Calculated properties

Within DFT-PBEsol, Sr2SnTiO6 (space group No. 123) (started as P4mm) is found to have a ΔE relative to P4/mmm of 0.00 meV/atom.

Within DFT-PBEsol, L10 MnGa (space group No. 123) (spins alternating (110) planes) is found to have a magnetization M of 0.0 Bohr magnetons per atom.

Within DFT (LDA), ZrSi (space group P63/mmc) (-1.6% biaxial strain in the (0001) plane) is found to have a calculated electronic band gap of 0.0 eV. Experimentally, unstrained ZrSi (phase not stated) has a band gap of 0 eV (metallic, no gap).

InAl3C3 (space group No. 187) (+1% uniaxial strain along [0001], other dimensions held) was studied in PW91, where its D(E) averaged from about 0.2 eV below to about 0.2 eV above E_F equals 0.264 states/eV per atom.

Within PBE+D3, Zn3In2S6 (space group No. 156) (+3.6% biaxial strain in the (0001) plane) is found to have a strain energy per atom of 17.64 meV/atom and a half-trace of the in-plane stress tensor (compression negative) of 3.293 GPa.

Cs2CuAlCl6 (space group No. 164) was studied in PBE0, where its calculated smallest valence-to-conduction band gap at the same k-point equals 4.874 eV.

MoAlB MAB phase (space group No. 63) (at 10 GPa) was studied in rev-vdW-DF2, where its D(E) averaged from about 0.2 eV below to about 0.2 eV above E_F equals 0.225 states/eV per atom.

Within DFT-PBEsol, CrTiCN (space group Pm) is found to have a mean atomic volume of 9 Å³/atom.